dangling bond on an As atom bonded to two Ga atoms and one In atom close to the In0.5Ga0.5As(110)/Al2O3 interface, 0.6 Å into the In0.5Ga0.5As from interface 1, the upper (110) face of In0.5Ga0.5As against Al2O3 by hybrid DFT (HSE06) (remark: one site in one model; the defect moves or rebonds away from this site; this method failed its lab check on Si and SiC) => transition level above valence band of In0.5Ga0.5As (0/-1) 0.00 eV